Computed values

Crystal & Space group & System & Method & Remark & Result \\
\hline
post-reaction complex of the ligand exchange WH(CH$_{3}$)$_{5}$ + AlH$_{3}$ → WH$_{2}$(CH$_{3}$)$_{4}$ + AlH$_{2}$(CH$_{3}$) in the gas phase & - & singlet state & ωB97X-D3(BJ) & - & Mayer bond index of the additional H–Al bond joining the two reactants 0.36; net charge of the first reactant fragment from Hirshfeld population analysis -0.13 e \\
a single Sn adatom on monolayer 1T-SnS2 & - & - & HSE06+D3(BJ)//r2SCAN+rVV10 & the same calculation in r2SCAN+rVV10 missed its lab check on metal adatoms; the program warned about an electronic state; may depend on the cell and k-mesh & adsorption energy referenced to the isolated gas-phase atom (negative if bound) -2.231 eV \\
clean silicon (001) 2×1 surface under an equibiaxial in-plane strain of −3.0% & - & neutral N atom on Si's site, 2.22 nm² slab cell & r2SCAN+rVV10 & - & mean nitrogen–host bond length in the ninth atomic layer 1.83 angstrom \\
O_i point defect near the interface of a-HfO$_{2}$ on a-SiO$_{2}$ & - & 3.4 Å from interface 2 in a-HfO$_{2}$, bonded to 2 O for q = +2 and to 4 Hf for q = -2 & HSE06 & one site in one model; the defect moves or rebonds away from this site & net spin polarization N↑ − N↓ in charge state -2 0.00 μB; length of the shortest bond formed by the O atom, with Hf, charge state -2 2.019 angstrom; IAO atomic charge of O for the defect in charge state -2 -0.82 e \\
wurtzite AlN & - & Be$_{\mathrm{Al}}$–Sc$_{\mathrm{Al}}$ center, charge 0, spin 1/2, about C1 symmetry, nucleus: Al with 4 N at 1.87 to 1.90 Å, 1.88 Å from the atom with the most spin, the higher in isotropic coupling's size of 2 such & r2SCAN on HSE06 geometries & the isotropic part lacks core polarization & isotropic component of the aluminum-27 hyperfine interaction -27.7 MHz; ²⁷Al dipolar hyperfine coupling b (A$_{∥}$ = a$_{iso}$ + 2b) 0.77 MHz \\
non-crystalline In–Ga–Zn oxide with [In]:[Ga]:[Zn] = 3:1:1 & - & O atom (bonded to 3 In and 1 Ga; 3.58 Å from the defect) at an O vacancy with one H 2.2 Å away (charge -1; as H on metal; the missing O was bonded to 4 In; the metals nearest to the vacant site are In at 1.8 Å, In at 2.0 Å, In at 2.4 Å, In at 2.6 Å and In at 3.7 Å) & r2SCAN & not checked against measurements; a learned potential made the glass; it may ionize in a larger cell; metals trap two of the electrons, and in HSE06 such forms are almost never as stable as charge +1; without the cell's charged background, about 0.2 eV higher per unit of positive charge; with the core hole its sign may differ & initial-state ΔBE(O 1s) vs. the O mean in the defect-free film 0.22 eV; initial-state chemical shift of the O 1s XPS binding energy from the same atom's defect-free value -0.03 eV \\
interstitial Hf in amorphous WSi$_{2}$ & - & initially placed in the largest voids and relaxed, averaged over sites & PBEsol on r2SCAN geometries & the same calculation in r2SCAN missed its lab check; a learned potential made the glass; single hops understate the barrier to diffusion & lowest barrier for a single hop 1.73 eV; E$_{sol}$ at the TS of the minimum-barrier hop (vs. bulk Hf) 0.41 eV \\
amorphous In-Ga oxide (In:Ga = 1:2) & - & O atom (neighbours Ga at 1.84 Å (which has 5 O), Ga at 1.94 Å (5 O), Ga at 2.16 Å (4 O); 2.45 Å from the defect) at an O vacancy holding two H (charge 0; as two H on metals; the missing O was bonded to 3 Ga; nearest metals Ga at 1.9 Å, Ga at 2.3 Å, Ga at 2.7 Å, Ga at 3.0 Å and Ga at 3.3 Å) & HSE06 on r2SCAN geometries & such values missed their lab check; a learned potential made the glass; includes a lasting rearrangement of the glass & NQCC C_Q for ¹⁷O 4.84 MHz; quadrupolar asymmetry 0.44 \\
free-standing (0001) La$_{2}$O$_{3}$ slab (hexagonal, P-3m1) comprising 4 cation layers & - & indexed with a = 3.9 Å, b = 3.9 Å, c = 6.1 Å, (2×2) slab, each surface with 3 adsorbed NH$_{3}$ per 53 Å² & one-shot HSE06 on r2SCAN+rVV10 orbitals and geometries & not checked against measurements; sensitive to the arrangement of H; the k-mesh can miss a band edge & mean IE of the two faces 4.71 eV \\
(111)A-oriented GaAs with a clean 2×2 surface & - & reaction Al(CH3)3(g) → Al(CH3)2* + CH3* (dissociative adsorption; Al(CH3)2 goes to the As atom and CH3 to the Ga atom) at two bonded surface atoms (bare Ga and bare As), 1.66 nm² slab cell & transition-state theory on rev-vdW-DF2//r2SCAN+rVV10 & r2SCAN+rVV10 missed its lab check on barriers & log10 of the number of barrier crossings per second per free site from the gas at 1 Torr, 400 °C 1.8; log10 of the number of barrier crossings per second per free site from the gas at 1 Torr, 550 °C 1.4; log10 of the number of barrier crossings per second per free site from the gas at 1 Torr, 700 °C 1.1; log₁₀ of the first-order rate constant for reaction from the adsorbed state, in s⁻¹, at 400 °C 11.4; log₁₀ of the first-order rate constant for reaction from the adsorbed state, in s⁻¹, at 550 °C 11.6; log₁₀ of the first-order rate constant for reaction from the adsorbed state, in s⁻¹, at 700 °C 11.8 \\
gaseous CuMe2 & - & name: dimethylcopper & binary-encounter-Bethe (BEB) theory on G0W0 levels//ωB97X-D3(BJ) & not checked against measurements & total ionisation cross section σ$_{ion}$ for 10 eV electrons 0.130 Å²; total ionisation cross section σ$_{ion}$ for 12 eV electrons 0.528 Å²; total ionisation cross section σ$_{ion}$ for 15 eV electrons 1.50 Å²; total ionisation cross section σ$_{ion}$ for 20 eV electrons 3.47 Å²; total ionisation cross section σ$_{ion}$ for 30 eV electrons 6.37 Å²; total ionisation cross section σ$_{ion}$ for 50 eV electrons 9.00 Å² \\
4H-SiC & P6$_{3}$mc, No. 186 & Mg$_{\mathrm{Si}}$–Sc$_{\mathrm{Si}}$ center, 4H polytype, charge 0, spin 3/2, on the hexagonal site of Si and the quasi-cubic site of Si, about Cs symmetry, nucleus: Mg with 4 C at 2.08 to 2.12 Å, part of the defect, 2.08 Å from the atom with the most spin & HSE06 & the ground state is unsure; the isotropic part lacks core polarization & ²⁵Mg isotropic hyperfine coupling constant 9.25 MHz; axial component b of the ²⁵Mg hyperfine tensor (A$_{∥}$ = A$_{iso}$ + 2b) 0.82 MHz \\
silicon vacancy (V_Si) in the vicinity of the Si(001)-HfO$_{2}$ interface & - & 1.6 Å into the Si from interface 2, the lower (001) face of Si against HfO2, at a site bonded to 4 Si & HSE06 & one site in one model; the defect moves or rebonds away from this site & net spin polarization N↑ − N↓ in charge state +2 0.00 μB; minimum silicon–silicon separation across the vacancy in the +2 charge state 2.43 angstrom \\
H-decorated V_O near the interface between SiO$_{2}$ and the polar GaN surfaces & - & 1.4 Å inside the a-SiO$_{2}$ layer, measured from interface 2 with the N-face (000$\bar{1}$) of GaN & r2SCAN & one site in one model; includes a wider rearrangement of the stack; the passivant doesn't stay bonded at the defect; a nearby site is lower; a lower state of another sort isn't counted; not checked against measurements & H binding energy (positive if bound) relative to interstitial H 3.9 Å into amorphous SiO$_{2}$, Fermi level at the VBM of GaN -1.48 eV; H passivation (binding) energy vs. interstitial H at 3.9 Å depth in amorphous SiO$_{2}$, E$_{F}$ − E$_{V}$ = E$_{g}$/2 in GaN, positive if bound -1.48 eV \\
SiO$_{2}$ (amorphous, 4.1 surface F per nm²) & - & N atom (bonded to 2 H and C, and to Si of the surface; donating an H bond to O) of intact adsorbed (3-aminopropyl)triethoxysilane, surface concentration Γ = 0.69 nm⁻² & PBEsol ΔSCF on r2SCAN+rVV10 geometries & not checked against measurements; one small patch, and a learned potential made the glass; the surface is metastable, as it has a lower form & core-level N 1s binding-energy shift (relative to N bonded to 2 H and C in gaseous APTES) 1.61 eV \\
hydroxylated monoclinic ZrO$_{2}$($\bar{1}$11) with 2.3 singly coordinated (terminal) OH, 2.3 bridging OH and 2.3 H$_{2}$O per nm² & - & reaction O-H* + MgCp2 → O-Mg(C5H5)* + CpH (first ligand exchange), 1.33 nm² slab cell & r2SCAN+rVV10 & - & TS distance between the H and C atoms that become bonded 1.43 angstrom; TS distance between the Mg and O atoms that become bonded 1.96 angstrom; TS bond length of the O–H bond that is cleaved 1.23 angstrom; length of the shortest of 5 scissile Mg–C bonds in the TS geometry 2.39 angstrom; TS bond length r(Mg–C), longest of 5 bonds broken in the reaction 3.33 angstrom; lower bound on the imaginary mode frequency at the first-order saddle point 957 cm⁻¹ \\
amorphous In-Zn oxide (In:Zn = 1:1) & - & O atom (bonded to 2 In and 2 Zn; 3.49 Å from the defect) at an O vacancy (charge 0; the missing O was bonded to 1 In and 3 Zn; nearest metals In at 1.5 Å, Zn at 1.9 Å, Zn at 2.2 Å, Zn at 2.9 Å and Zn at 3.3 Å) & r2SCAN & such values missed their lab check; a learned potential made the glass & NQCC C_Q for ¹⁷O -3.55 MHz; quadrupolar asymmetry 0.08 \\
SiH2Cl adsorbed on Si-terminated IrSi(011) (axes b < a < c) precovered with 7.6 Si per nm² & - & 1.57 nm² cell & rev-vdW-DF2 & this method missed its lab check on clean surfaces & formation energy relative to SiH$_{4}$(g), HCl(g) and H$_{2}$(g) -1.58 eV; adsorption energy difference from the bare surface (positive if weaker) 0.85 eV \\
decomposition of Mo(C$_{6}$H$_{6}$)$_{2}$* to Mo(C$_{6}$H$_{6}$)* + C$_{6}$H$_{6}$* on t-MoSi$_{2}$(112) with Si termination and a precoverage of 4.8 CH$_{3}$/nm² & - & simulation cell of 1.65 nm² in the surface plane & harmonic transition-state theory on RPBE//rev-vdW-DF2 & the barrier may be too high, as the path starts above the reactants' lowest state; the layer rearranges into a higher form than its reference, and a lower one may exist; the path may rise further; only an estimate, as no saddle converged; may be too fast, as any rise to the separated fragments isn't counted & log10 of the reactive sticking coefficient at 300 °C, neglecting site blocking by the layer -27.7 \\
non-crystalline In–Ga–Zn oxide with [In]:[Ga]:[Zn] = 1:1:2 & - & hydroxyl's O at interstitial H (charge +1) & r2SCAN ΔSCF & a learned potential made the glass; some sites include a lasting rearrangement of the glass & 1σ width of the O 1s core-level shift (CLS) distribution for 34 sites 0.40 eV \\
sulfur-doped BP (F-43m) with a dopant concentration of 6.7×10²⁰ atoms/cm³ (1.56% of the phosphorus replaced) & - & without spin-orbit coupling, periodic arrangement of neutral dopant atoms, undoped bulk r2SCAN cell dimensions & LAK on r2SCAN geometries & not checked against measurements & impurity scattering potential for electrons (rms matrix element times cell volume) at q = 0.69 Å⁻¹ and 0.04 eV from the conduction band edge 11 eV Å³ \\
gas-phase dissociation YCl2(NHtBu) → YCl(NHtBu) + Cl & - & - & B2GP-PLYP-D3(BJ)//ωB97X-D3(BJ) & not checked against measurements & 0 K bond dissociation energy 5.35 eV \\
gaseous CrO2(OH)(OiPr) & - & name: hydroxo(isopropoxo)dioxochromium & PBE0-D3(BJ)//ωB97X-D3(BJ) & not checked against measurements; the double hybrid and the other functionals disagree & first vertical ionization energy 10.48 eV; VEA 1.85 eV; adiabatic electron affinity (AEA) 2.73 eV; anion vertical detachment energy 3.67 eV \\
interstitial C at the coincidence interface of NiAl(110) with N-terminated wurtzite AlN(000-1) & - & one solute atom per 0.93 nm², matched at 8:11 surface cells, rotated by 12.4°, AlN strained by 3.7% and -2.7% & PBEsol & the same calculation in r2SCAN missed its lab check; an idealized interface, with no sites tried inside the AlN; the conductor would break within itself first & Rice-Wang change in work of separation per solute atom, solute on the NiAl fracture surface (negative if embrittling) 0.11 eV \\
non-crystalline In–Ga–Zn oxide with [In]:[Ga]:[Zn] = 1:2:1 & - & In atom (bonded to 5 O; 3.27 Å from the defect) at an O vacancy holding one H (charge +1; as H on metal; the missing O was bonded to 1 In and 2 Ga; nearest metals Ga at 1.8 Å, In at 2.3 Å, Zn at 2.8 Å, Zn at 2.8 Å and Zn at 3.1 Å) & LAK on r2SCAN geometries & such values missed their lab check, which had only other elements; a learned potential made the glass & nuclear quadrupole interaction constant C_Q(¹¹⁵In) -277 MHz \\
Ru(0001)/w-AlN(0001)/Ru(0001) junction in short circuit & - & 8 cation planes thick, hcp Ru strained to fit the film, abrupt single-domain model, with 2/3 N added for each outermost cation at its top interface, polarized away from the top interface & PBEsol on r2SCAN+rVV10 geometries & not checked against measurements; includes any change in the interface's reconstruction & formation energy with respect to the stoichiometric interface and N$_{2}$ at 0 K, without corrections 0.23 eV per N added \\
α-Al$_{2}$O$_{3}$ & R$\bar{3}$c, No. 167 & point defect Ru$_{\mathrm{Al}}$, charge -2, spin 1/2, about C1 symmetry, nucleus: Al with 6 O at 1.75 to 2.02 Å, 3.53 Å from the atom with the most spin & r2SCAN on HSE06 geometries & this charge is never the stable one; the isotropic part lacks core polarization & isotropic component of the aluminum-27 hyperfine interaction 6.75 MHz; ²⁷Al dipolar hyperfine coupling b (A$_{∥}$ = a$_{iso}$ + 2b) 0.69 MHz \\
SWSe/SeWS bilayer of Janus WSSe in the AbA BcB configuration & - & at 8 GPa vertical pressure, sites listed from the bottom up, capitals for anions & optB86b-vdW & not checked against measurements; sensitive to the choice of valence shells & interlayer separation measured between the facing planes of atoms 2.721 angstrom \\
protonolysis reaction IrCl3 + (CH3)2NNH2 → Ir(CH3N(CH3)NH)Cl2 + HCl in the gas phase & - & - & CCSD(T)//ωB97X-D3(BJ) & the same calculation in ωB97M-V missed its lab check on transition metals' reaction enthalpies; strong spin-orbit coupling is left out & heat of reaction ΔH at 298 K -109.8 kJ mol⁻¹ \\
CoSi & P213 & free-standing 1.75 nm thick (100) film, 32 atomic layers, both faces Co/Si-terminated and cut 0.87 Å above the next Co/Si layer, with 5.2 H atoms/nm² adsorbed in an ordered layer on the top face, 300 K, current along the more conductive in-plane <100> axis & r2SCAN & not checked against measurements; magnetic here, unlike the bulk, perhaps spuriously; functionals differ widely on its moments & ballistic-limit G/W 4.08 G₀/nm; ballistic conductance per unit cross-sectional area 0.180 ×10¹⁵ S/m²; per-area ballistic conductance ratio (G/A)/(G/A)_bulk 2.75; (σ/τ)/(σ/τ)_bulk at equal constant τ 3.39; percentage of ballistic conductance carried by majority-spin electrons 63 %; fraction of the adsorbate-free film's ballistic conductance along the same lattice direction 0.925 \\
inward hydrogen diffusion at Al$_{3}$Ti(110) (Al-terminated) & - & 10.0 at./nm² of adsorbed H (7 per simulation cell), surface-to-subsurface migration of the weakest-bound atom between its most stable sites, final depth up to 2.15 Å, others as surface spectators & r2SCAN+rVV10 on rescaled rev-vdW-DF2 geometries & not checked against measurements & zero-point-exclusive overall barrier height 0.47 eV \\
cubic BAs & - & point defect S$_{\mathrm{As}}$, neutral charge state with 1 unpaired electron & r2SCAN & - & off-centre shift of sulfur relative to the lattice site 0.20 angstrom \\